In3SbTe2 [C2/m], selenium incorporated on the tellurium sublattice (SeTe), 1 in 10 | SOGGA11 | electronic density of states near the Fermi level (within about 0.4 eV) 0.292 states/eV per atom
TaNb4Si3 [C2/c], neutral niobium-on-tantalum antisite defect (NbTa), 32-atom cell, from the pure elements | DFT-PBEsol | formation enthalpy -0.1 eV